DFT results

At the BKS (force field) level, beta-quartz silicon(IV) oxide shows a relative total energy (P6322 phase taken as zero) of -71.82 meV per atom.